DFT results

| Formula | Space group | Theory | Lowest optical phonon at the zone centre (negative if imaginary) [cm⁻¹] |
|---|---|---|---|
| Ge4SSeTe2 | R-3m | LDA | -110.1 |